DFT results

crystal, space group, system, method, result
T′-lanthanum copper oxide, I4/mmm, "(100) biaxial strain, ε = -2.25%", MS1, "density of states within about 0.2 eV of the Fermi level 0.106 states/eV per atom; energy relative to the unstrained cell 9.916 meV/atom; mean in-plane stress, positive in tension -5.070 GPa"
AlNb, Cm, -, HISS, density of states within about 0.2 eV of the Fermi level 0.362 states/eV per atom
AlPd2Mg2, Immm, "+1.5% strain along [001], no Poisson relaxation", LAK, density of states within about 0.2 eV of the Fermi level 0.363 states/eV per atom
Sc2N, P-3m1, -, vdW-DF-cx, density of states within about 0.2 eV of the Fermi level 0.952 states/eV per atom; mean Fermi velocity 2.400 10⁵ m/s
CuIrSc2, Fm-3m, -, PBEsol+SOC, density of states within about 0.2 eV of the Fermi level 0.577 states/eV per atom
ordered RuCuZn1.5Cd0.5, Fmmm, "(001) biaxial strain, ε = +2%", WC, density of states within about 0.2 eV of the Fermi level 0.461 states/eV per atom
NiAs-type aluminium arsenide, P63/mmc, "ε_[0001] = +2%, uniaxial", GGA-PBEsol, "density of states within about 0.2 eV of the Fermi level 0.237 states/eV per atom; mean Fermi velocity 6.076 10⁵ m/s; uniaxial stress, positive in tension 2.323 GPa"
NbNiGe, P4/nmm, -, GGA-PBEsol, density of states within about 0.2 eV of the Fermi level 0.834 states/eV per atom; shear modulus (Hill average) 83.95 GPa; Young's modulus (Hill average) 221.6 GPa; elastic constant C11 278.0 GPa; elastic constant C12 168.9 GPa; elastic constant C13 158.1 GPa